Crystal, Space group, Case, Functional, Remark, Result
Cr2HfCN2, I4/mmm, -, DFT (PBE), not the ground state, a-axis length 3.124 Å; lattice parameter c 12.69 Å; crystal density 8.650 g/cc; mean NN distance 2.052 Å; distance from nitrogen to the closest atom in its first coordination shell 1.991 Å; distance from N to its farthest first-shell neighbor 2.211 Å
normal spinel magnesium orthotitanate, -, at 2.5 GPa, GLLB-SC, -, calculated band gap 7.2 eV
MgCu2, Fd-3m, at 5 GPa, SevenNet-l3i5 (machine-learned potential), without LO-TO splitting, highest Γ-point phonon frequency 346 cm⁻¹
CaMnAsBi, I4/mmm, (001) plane strained biaxially by +3%, MACE-MPA-0 (machine-learned potential), -, E(ε) − E(0) 11.26 meV atom⁻¹; average in-plane stress (tensile positive) 2.243 GPa